YSiTe3 (space group P-31m, #162), freestanding sheet, 2-layer stack by r2SCAN+D3(BJ) -> hole mass (harmonic mean over directions) 0.266 m_e
HfZrAg (space group P4/nmm), neutral Hf vacancy, 24-atom cell, from the pure elements by WC (remark: doubtful: it includes the strain energy of another functional's geometry) -> defect formation energy 2.93 eV